Calculated properties

crystal  case  method  result
aqueous [PtCl2(OH)3(H2O)]⁻  octahedral, singlet  B3LYP-D4/C-PCM with no outer waters  O-H bond distance (most positive H) 0.976 Å; vibrational zero-point energy 179.3 kJ/mol; ligancy of Pt 6
[Ga(NO3)(OH)(H2O)4]⁺ in aqueous solution  octahedral, singlet, ligand bound by 1 O; ligand, in any protonation state: nitrate  B3LYP-D4/C-PCM with no outer waters  O-H bond distance (most positive H) 0.973 Å; vibrational zero-point energy 341.0 kJ/mol; ligancy of Ga 6
aqueous [Fe(C2H5O7P2)(OH)(H2O)3]⁻ ion  octahedral, sextet, ligand bound by 2 phosphoryl O, protonated at alcohol O and phosphoryl O; ligand, in any protonation state: 1-hydroxyethane-1,1-diphosphonate  B3LYP-D4/C-PCM with no outer waters  O-H bond distance (most positive H) 0.971 Å; vibrational zero-point energy 481.6 kJ/mol; ligancy of Fe 6
[Co(C10H12N2O8)(H2O)]²⁻ in aqueous solution  capped trigonal prismatic, quartet, ligand bound by 2 amine N and 4 carboxyl O; ligand, in any protonation state: ethylenediaminetetraacetate  B3LYP-D4/C-PCM with no outer waters  O-H bond distance (most positive H) 0.970 Å; vibrational zero-point energy 686.0 kJ/mol; ligancy of Co 7
aqueous C4H6O6  singlet, protonated at alcohol O ×2 and carboxyl O ×2; ligand, in any protonation state: L-tartrate  B3LYP-D4/C-PCM with no outer waters  O-H bond distance (most positive H) 0.977 Å; vibrational zero-point energy 299.2 kJ/mol
aqueous-phase [Y(H3SiO4)(H2O)7]2+  dodecahedral, singlet, ligand bound by 1 O, protonated at O ×3; ligand, in any protonation state: silicate  B3LYP-D4/C-PCM with no outer waters  O-H bond distance (most positive H) 0.970 Å; vibrational zero-point energy 569.1 kJ/mol; ligancy of Y 8
[Ba(OH)(H2O)7]⁺ in aqueous solution  distorted dodecahedral, singlet  B3LYP-D4/C-PCM with no outer waters  O-H bond distance (most positive H) 0.970 Å; vibrational zero-point energy 449.1 kJ/mol; ligancy of Ba 8
[MoCl2(OH)(H2O)3] dissolved in water  octahedral, S = 3/2  B3LYP-D4/C-PCM with no outer waters  O-H bond distance (most positive H) 0.973 Å; vibrational zero-point energy 233.0 kJ/mol; ligancy of Mo 6
aqueous [Mo(NH3)(OH)(H2O)4]²⁺  octahedral, quartet  B3LYP-D4/C-PCM with no outer waters  O-H bond distance (most positive H) 0.973 Å; vibrational zero-point energy 394.1 kJ/mol; ligancy of Mo 6
[HfCl4(OH)2]²⁻ in aqueous solution  octahedral coordination, spin singlet  B3LYP-D4/C-PCM with no outer waters  O-H bond distance (most positive H) 0.966 Å; vibrational zero-point energy 71.8 kJ/mol; ligancy of Hf 6
[Pt(OH)(H2O)3]⁺ in aqueous solution  singlet with a square-planar ligand arrangement  B3LYP-D4/C-PCM with no outer waters  O-H bond distance (most positive H) 0.976 Å; vibrational zero-point energy 236.4 kJ/mol; ligancy of Pt 4
[Ce(C6H5O7)(H2O)6] dissolved in water  capped square antiprismatic, doublet, ligand bound by 1 alcohol OH and 2 carboxyl O, protonated at coordinated alcohol O; ligand, in any protonation state: citrate  B3LYP-D4/C-PCM with no outer waters  O-H bond distance (most positive H) 0.970 Å; vibrational zero-point energy 683.4 kJ/mol; ligancy of Ce 9
aqueous [Bi(C2H5O7P2)(OH)(H2O)4]⁻  distorted pentagonal bipyramidal, singlet, ligand bound by 2 phosphoryl O, protonated at alcohol O and phosphoryl O; ligand, in any protonation state: 1-hydroxyethane-1,1-diphosphonate  B3LYP-D4/C-PCM with no outer waters  O-H bond distance (most positive H) 0.971 Å; vibrational zero-point energy 537.3 kJ/mol; ligancy of Bi 7
aqueous [Ga(C2H4NO2)(H2O)4]²⁺  octahedral, singlet, ligand bound by 1 amine N and 1 carboxyl O; ligand, in any protonation state: glycinate  B3LYP-D4/C-PCM with no outer waters  O-H bond distance (most positive H) 0.974 Å; vibrational zero-point energy 454.1 kJ/mol; ligancy of Ga 6
[MoF2(OH)(H2O)3] dissolved in water  octahedral, S = 3/2  B3LYP-D4/C-PCM with no outer waters  O-H bond distance (most positive H) 0.972 Å; vibrational zero-point energy 234.1 kJ/mol; ligancy of Mo 6
[NbO(C2H4NO2)(OH)2(H2O)] dissolved in water  distorted octahedral, singlet, ligand bound by 1 amine N and 1 carboxyl O; ligand, in any protonation state: glycinate  B3LYP-D4/C-PCM with no outer waters  O-H bond distance (most positive H) 0.971 Å; vibrational zero-point energy 322.1 kJ/mol; ligancy of Nb 6
[Al(C2H3O2)3(H2O)3] dissolved in water  octahedral, singlet, ligand bound by 3 carboxyl O; ligand, in any protonation state: acetate  B3LYP-D4/C-PCM with no outer waters  O-H bond distance (most positive H) 0.971 Å; vibrational zero-point energy 605.1 kJ/mol; ligancy of Al 6
[Fe(C2H5N4)(OH)(H2O)4]3+ in water  octahedral, sextet, ligand bound by 1 ring N, protonated at ring N ×2; ligand, in any protonation state: 3-amino-1,2,4-triazole  B3LYP-D4/C-PCM with no outer waters  O-H bond distance (most positive H) 0.973 Å; vibrational zero-point energy 533.0 kJ/mol; ligancy of Fe 6
aqueous-phase [AlCl(H2O)5]2+  octahedral coordination, spin singlet  B3LYP-D4/C-PCM with no outer waters  O-H bond distance (most positive H) 0.973 Å; vibrational zero-point energy 337.8 kJ/mol; ligancy of Al 6
[CoCl(OH)(H2O)3] dissolved in water  trigonal bipyramidal, quartet  B3LYP-D4/C-PCM with no outer waters  O-H bond distance (most positive H) 0.971 Å; vibrational zero-point energy 226.1 kJ/mol; ligancy of Co 5
aqueous-phase [CrCl(H2O)5]2+  octahedral, S = 3/2  B3LYP-D4/C-PCM with no outer waters  O-H bond distance (most positive H) 0.974 Å; vibrational zero-point energy 337.2 kJ/mol; ligancy of Cr 6
[Co(NH3)5(H2O)]3+ in water  octahedral coordination, spin singlet  B3LYP-D4/C-PCM with no outer waters  O-H bond distance (most positive H) 0.973 Å; vibrational zero-point energy 595.0 kJ/mol; ligancy of Co 6
[Au(C2H3O2)(H2O)] dissolved in water  linear, singlet, ligand bound by 1 carboxyl O; ligand, in any protonation state: acetate  B3LYP-D4/C-PCM with no outer waters  O-H bond distance (most positive H) 0.974 Å; vibrational zero-point energy 198.3 kJ/mol; ligancy of Au 2
aqueous-phase [Zr(C4H4O6)(H2O)6]2+  square antiprismatic, singlet, ligand bound by 1 alcohol O and 1 carboxyl O, protonated at alcohol O and carboxyl O; ligand, in any protonation state: L-tartrate  B3LYP-D4/C-PCM with no outer waters  O-H bond distance (most positive H) 0.972 Å; vibrational zero-point energy 636.8 kJ/mol; ligancy of Zr 8